Simulation summary

formula; symmetry; system; method; remark; result; experimental value
Fe6Co; C2/m; -1.5% uniaxial strain along [001]; MEAM (force field); -; mean atomic volume 11.6 Å³ per atom; -
YNa2S2F; Cmmm; on the lattice of Na2YSe2F; SevenNet-0 (machine-learned potential); -; "modulus of rigidity (Hill average) 21.26 GPa; Young's modulus E in the Hill approximation 54.17 GPa; νH 0.274; longitudinal acoustic velocity (polycrystalline average) 5.241 km s⁻¹; speed of sound (shear waves, polycrystal) 2.925 km s⁻¹; ΘD (elastic) 334.8 K"; -
GeHf2O6; C222; -; SevenNet-0 (machine-learned potential); -; minimum optical phonon frequency ω_min at the Γ point (imaginary modes negative) -64.25 1/cm; -
Ag2TaNbO6; R3; -; GGA-PBE; -; computed min. direct gap 1.791 eV; -
ordered GaTe0.5Se0.5; P3m1; -; rev-vdW-DF2; -; ΔEf -0.42 eV per atom; -
ordered In0.5Al0.5GaS3; Cm; +1.5% uniaxial strain along [010], other dimensions held; HSE06@PBE; -; computed energy band gap 2.40 eV; -
HgSiNP; P3m1; +1.5% uniaxial strain along [11-20], other dimensions held; GGA-PBE; without LO-TO splitting; top zone-centre optical mode 907 1/cm; -
β-Sn3N4; P63/m; -3% uniaxial strain along [0001]; PBE0@PBE; -; computed energy band gap 1.97 eV; unstrained Sn3N4 (γ, spinel, Fd-3m): band gap = 1.55 eV
pre-perovskite lead titanate; -; +2.25% biaxial strain in the (001) plane, other dimensions held; GGA-PBE; -; computed energy band gap 2.40 eV; -
NiAl (nickel monoaluminide); C2/m; +1% biaxial strain in the (010) plane; GGA-PBEsol; -; "N(E) within ~0.2 eV of EF 0.520 states/eV per atom; energy relative to the unstrained structure 1.875 meV per atom; mean in-plane normal stress in the tension-positive convention 2.538 GPa"; -
Gd2MoC2; Pnma; -; PBE+U; -; "unit-cell edge length a 6.713 angstrom; lattice parameter b 5.226 angstrom; unit-cell edge length c 10.10 angstrom"; -
Al5CuW2; P4/mmm; -0.8% biaxial strain in the (110) plane; GGA-PBE; doubtful; "N(E) within ~0.2 eV of EF 0.120 states/eV per atom; mean in-plane normal stress in the tension-positive convention -3.228 GPa"; -